Crystal; Space group; System; Functional; Remark; Result
SiC; #216; substitutional Sb on the Si site at the (111) extrinsic stacking fault, charge +1; PBEsol on r2SCAN geometries; not checked against measurements; "dopant segregation energy at the site closest to the fault plane, taken from the side of the polar fault with the lower dopant energy, negative values meaning segregation is favored 0.167 eV; dopant segregation energy at the most favorable site near the fault, taken from the side of the polar fault with the lower dopant energy, negative values meaning segregation is favored 0.036 eV"
GaSb; #216; Ca_Ga at the (110) APB, charge -1; HSE06 on r2SCAN geometries (VASP); "not checked against measurements; at some site the defect moved away as it relaxed"; "ΔE_seg (site adjacent to the fault plane, nearest position, negative = segregation favored) 0.635 eV; ΔE_seg (most favorable site near the fault, negative = segregation favored) -0.068 eV"
Al3Sc; #221; substitutional Cr on the Al site at a superlattice intrinsic stacking fault on the (111) plane, with a shift of 1/3[-1-12]; RPBE on r2SCAN geometries; not checked against measurements; ΔE_seg (site adjacent to the fault plane, nearest position, negative = segregation favored) -0.166 eV
AlAs; #216; substitutional Bi on the As site at the (111) intrinsic stacking fault, charge 0; r²SCAN; not checked against measurements; "ΔE_seg (site adjacent to the fault plane, nearest position, negative = segregation favored) -0.025 eV; change in fault energy per 1% of sites, estimated for a dilute random solid solution 0.0 mJ/m²"
Pt; Fm-3m; Sc on Pt's site at the top of the slip by 1/6[11-2] on (111); r²SCAN; not checked against measurements; "ΔE_seg (site adjacent to the fault plane, nearest position, negative = segregation favored) -0.068 eV; ΔE_seg (most favorable site near the fault, negative = segregation favored) -0.123 eV; change in fault energy per 1% of sites, estimated for a dilute random solid solution -9.3 mJ/m²"
CdTe; F-43m; Sc on Cd's site at the intrinsic stacking fault on (111), charge +1; HSE06 on r2SCAN geometries; not checked against measurements; dopant segregation energy at the site closest to the fault plane, taken from the side of the polar fault with the lower dopant energy, negative values meaning segregation is favored -0.020 eV
Mo; #229; hafnium on a molybdenum site at a coherent twin boundary (CTB) on (112); r²SCAN; not checked against measurements; ΔE_seg (site adjacent to the fault plane, nearest position, negative = segregation favored) -0.052 eV
ZnTe; #216; substitutional Se on the Te site at the (111) intrinsic stacking fault, charge 0; HSE06 on r2SCAN geometries; not checked against measurements; "ΔE_seg (site adjacent to the fault plane, nearest position, negative = segregation favored) 0.009 eV; ΔE_seg (most favorable site near the fault, negative = segregation favored) 0.004 eV"
W; #229; niobium on a tungsten site at a coherent twin boundary (CTB) on (112); RPBE on r2SCAN geometries; not checked against measurements; ΔE_seg (site adjacent to the fault plane, nearest position, negative = segregation favored) 0.023 eV
GaAs; F-43m; Ti on Ga's site at the coherent twin boundary on (111), a rotation twin, charge +1; PBEsol on rescaled r2SCAN geometries (VASP); "not checked against measurements; uncertain by about 0.005 eV from the potential step across the fault"; dopant segregation energy at the site closest to the fault plane, taken from the side of the polar fault with the lower dopant energy, negative values meaning segregation is favored -0.080 eV
IrAl; #221; Ir-site vacancy at the (110)-plane antiphase boundary, with a shift of 1/2[1-11], after sliding sideways from the ideal structure; RPBE on r2SCAN geometries; "not checked against measurements; the reference site may not be converged"; ΔE_seg (site adjacent to the fault plane, nearest position, negative = segregation favored) 0.510 eV
TiSi2; Fddd; Al on Si's site at the stacking fault on (001), with a shift of 1/4[110], axes b < a < c; r²SCAN; not checked against measurements; "ΔE_seg (site adjacent to the fault plane, nearest position, negative = segregation favored) -0.005 eV; ΔE_seg (most favorable site near the fault, negative = segregation favored) -0.026 eV"
WSi2; #139; Ge substituting for W at the (110) stacking fault, with a shift of 1/4[1-11]; r²SCAN; not checked against measurements; "ΔE_seg (site adjacent to the fault plane, nearest position, negative = segregation favored) -0.375 eV; ΔE_seg (most favorable site near the fault, negative = segregation favored) -0.430 eV"
In substituting for one Ni atom at a depth of 0.3 Å in Ni/Si-terminated NiSi(111); -; axes b < a < c, In relaxes off the site; r2SCAN+rVV10 on rescaled rev-vdW-DF2 geometries; "the same calculation in rev-vdW-DF2 missed its lab check on pure metals; metastable, as the impurity lies lower away from the site; reference state: metastable, as a structure with a displaced host atom lies over 1 eV lower"; ΔE_seg (this site minus the equivalent site at 4.0 Å depth) -2.79 eV
one Co atom in Al(111) (substitutional site, top surface layer); -; -; BEEF-vdW on rescaled rev-vdW-DF2 geometries; "the same calculation in rev-vdW-DF2 missed its lab check on pure metals; a lower magnetic state may have been missed; reference state: a lower magnetic state may have been missed"; ΔE_seg (this site minus the equivalent site at 4.7 Å depth) 0.26 eV
δ-Ni2Si(100) slab with one atom of its terminating Ni plane replaced by Ga; -; axes b < a < c; r2SCAN+rVV10 on rescaled rev-vdW-DF2 geometries; the same calculation in rev-vdW-DF2 missed its lab check on pure metals; ΔE_seg (this site minus the equivalent site at 4.4 Å depth) -1.70 eV